When tetragonal Hf2TaCN2 (I4/mmm) is calculated with SCAN, the heat of formation is -1.51 eV atom⁻¹.

We ran DFT-PBEsol on cubic YScPd2 (Fm-3m) (on the lattice of YScCu2) and found that its resistivity ρ at 300 K is 12.7 μΩ cm.